Task: estimate the r²SCAN+U result for Bi2NiSbO8 [Cmmm].
Answer: G-modulus 72.8 GPa, Young's modulus 190 GPa, Poisson coefficient 0.31, density ρ 7.87 g/cm^3, bulk modulus B 161 GPa and universal anisotropy index A^U 1.7

Task: estimate the r2SCAN result for NbZn16 [Cmcm].
Answer: G-modulus 38.9 GPa, Young's modulus 104 GPa, Poisson coefficient 0.33, density ρ 7.68 g/cm^3, bulk modulus B 101 GPa and universal anisotropy index A^U 1.0